Computed values

Compound & Symmetry & Method & Energy of formation [eV per atom] \\
\hline
monoclinic Cs3BS3 & P21/c & r2SCAN+rVV10 & -1.28 \\
orthorhombic Tl2U2Se5 & Cmce & r2SCAN+rVV10 & -1.18 \\
C16H17NO2S & P21 & r2SCAN+rVV10 & -0.10 \\
Ti2MoPt & P4/mmm & r2SCAN meta-GGA & -0.67 \\
tetragonal AgTeSe2 & P4/mmm & r2SCAN+rVV10 & -0.04 \\
orthorhombic Ni2Pt & Cmcm & r2SCAN meta-GGA & -0.10 \\
TmFe4Al8 & I4/mmm & r2SCAN meta-GGA & -0.38 \\
hexagonal NaAlAsH & P63mc & r2SCAN meta-GGA & -0.55 \\
trigonal Rb2PbSnSb2 & P3m1 & r2SCAN+rVV10 & -0.42 \\
SnGe2Se3 & P3m1 & r2SCAN+rVV10 & -0.26 \\
tetragonal ZnPaMo2O8 & I-4 & r2SCAN+U & -2.40 \\
tetragonal FeNi2Rh9 & P4/mmm & r2SCAN meta-GGA & -0.02 \\
rhombohedral MgHf(SO4)3 & R3c & r2SCAN meta-GGA & -2.11 \\
cubic YScIr4 & F-43m & r2SCAN meta-GGA & -0.83 \\
triclinic CaCuP2O7 & P-1 & r2SCAN meta-GGA & -2.41 \\
rhombohedral Na3PtRh3O8 & R-3m & r2SCAN meta-GGA & -1.22 \\
orthorhombic MnRu3Al2 & Cmmm & r2SCAN meta-GGA & -0.55 \\
tetragonal La4Cu3Sb8 & I-42m & r2SCAN+rVV10 & -0.89 \\
Sc2CoIn & P4/mmm & r2SCAN meta-GGA & -0.47 \\
LiRaCuF6 & P312 & r2SCAN meta-GGA & -2.85 \\
orthorhombic YZrRh & Pmmn & r2SCAN meta-GGA & -0.58 \\
rhombohedral Li6BiP & R-3m & r2SCAN meta-GGA & -0.66 \\
YRh4In3 & P4/mmm & r2SCAN meta-GGA & -0.68 \\
orthorhombic TlGeON & Pca21 & r2SCAN+rVV10 & -0.77 \\
cubic Sr3Rh4Ga4 & I-43m & r2SCAN meta-GGA & -0.70 \\
monoclinic Cs6Rb2Au2O & C2/m & r2SCAN meta-GGA & -0.42 \\
MgNi5P3 & Cmcm & r2SCAN meta-GGA & -0.52 \\
orthorhombic Sc2ZrZn5 & Amm2 & r2SCAN meta-GGA & -0.31 \\
HfRhIrCu & Pmmm & r2SCAN meta-GGA & -0.67 \\
monoclinic HfMo2Mn9 & Cm & r2SCAN meta-GGA & 0.12 \\
SrPd2Zn4 & P42/mnm & r2SCAN meta-GGA & -0.50 \\
orthorhombic C5H7ClN2NiO4 & Pna21 & r2SCAN+rVV10 & -0.60 \\